First-principles data

Crystal, Case, Method, Remark, Result
layered hexagonal (held flat) Al0.67Sc0.33N with O on 12.5% of anion sites and compensating vacancies on 4.17% of cation sites, "fully relaxed Al30Sc16N42O6 supercell, one special quasi-random structure", HSE06 on r2SCAN+rVV10 geometries, not checked against measurements, E − E_wz 84.1 meV per formula unit
gaseous [AlH3]2, name: aluminium trihydride dimer, PBE0-D3(BJ)//ωB97X-D3(BJ), not checked against measurements, adiabatic electron affinity (anion optimises to a rearranged structure) 0.51 eV; anion VDE (rearranged anion structure) 2.38 eV
rock salt MgO, "O-site F (F_O), charge state +1, free-carrier scattering neglected, defect concentration 1 × 10²⁰ cm⁻³", HSE06 (partly with r2SCAN force constants) + T-matrix and Boltzmann transport, the same calculation in r2SCAN missed its lab check on dopants that give free carriers; the defect's scattering is probably a little low, lattice contribution to the thermal conductivity at 200 K 79.1 W/m·K; lattice contribution to the thermal conductivity at 400 K 36.6 W/m·K; lattice contribution to the thermal conductivity at 600 K 23.2 W/m·K
clean (110) surface of tungsten, "reaction MoCl5 → MoCl4* + Cl* at a full inhibitor layer of trimethylamine (bound by NMe3 → C3H8N* + ½ H2; 3.4 per nm²), less one molecule per cell,, lateral cell area 1.48 nm², under 10 Pa of gas", transition-state theory on r2SCAN+rVV10, not checked against measurements; an unconfirmed saddle; other bonds change too; with estimated vibrations, "log10 of the net rate per site in s⁻¹ at 250 °C, for this reaction in the absence of competing ones 4.1; log10 of the net rate per site in s⁻¹ at 400 °C, for this reaction in the absence of competing ones 4.1; log10 of the net rate per site in s⁻¹ at 550 °C, for this reaction in the absence of competing ones 4.0"